DFT results

| compound | space group | case | method | remark | computed widest gap in the density of states around E_F [eV] |
|---|---|---|---|---|---|
| MgAl₂Se₄ | I4̄2m, no. 121 | phosphorus replacing selenium (P_Se), sublattice concentration 1/20 | HSE06 hybrid DFT | doubtful | 1.760 |